Simulation summary

Compound, Case, Functional, Remark, "log10(equilibrium coverage) of the molecularly adsorbed species at 250 °C, as a fraction of sites and with reactions neglected"
clean (110) surface of tungsten, "tetrakis(tert-butoxo)hafnium adsorbed on a full inhibitor layer of butanethiol (bound by BuSH → C4H9S* + ½ H2; 6.1 per nm²), less one molecule per cell,, 1.48 nm² cell, gas at 10 Pa", transition-state theory on rev-vdW-DF2//r2SCAN+rVV10, not checked against measurements; the reference layer relaxed to a lower form; with estimated vibrations, -9.5
"methylated amorphous SiO2 (a model of SiOCH), with 2.8 Si-CH3 and 1.4 OH per nm²", "bis(N,N'-diisopropylacetamidinato)manganese adsorbed, 1.45 nm² cell, gas at 10 Pa", transition-state theory on HSE06-D3(BJ)//r2SCAN+rVV10, not checked against measurements; one patch of a glass that a learned potential made; the slab may have a lower form, -5.0
adsorbate-free amorphous HfO2, "bis(cyclopentadienyl)ruthenium adsorbed, 1.19 nm² cell, gas at 10 Pa", transition-state theory on ωB97M-V//r2SCAN+rVV10, not checked against measurements; one patch of a glass that a learned potential made, -1.7
bare TiN(100) surface, "(1,3-cyclohexadiene)(p-cymene)ruthenium adsorbed on a full inhibitor layer of butanethiol (bound by BuSH → C4H9S* + ½ H2; 5.6 per nm²), less one molecule per cell,, 1.78 nm² cell, gas at 10 Pa", transition-state theory on rev-vdW-DF2//r2SCAN+rVV10, not checked against measurements; the reference layer relaxed to a lower form; with estimated vibrations, -10.0
clean (0001) surface of ruthenium, "RuO4 adsorbed on a full inhibitor layer of 1-octanethiol (bound by OctSH → C8H17S* + ½ H2; 5.7 per nm²), 1.57 nm² cell, gas at 10 Pa", transition-state theory on optB88-vdW//r2SCAN+rVV10, "not checked against measurements; it binds more strongly between the inhibitors; the adsorbed precursor is ionized, so this holds only at about one per cell; with estimated vibrations", -4.7
clean (100) surface of copper, "bis(ethylcyclopentadienyl)ruthenium adsorbed on a full inhibitor layer of aniline (bound by aniline → C6H6N* + ½ H2; 3.9 per nm²), 1.01 nm² cell, gas at 10 Pa", transition-state theory on optB88-vdW//r2SCAN+rVV10, not checked against measurements; crowded by its periodic images; with estimated vibrations, -4.8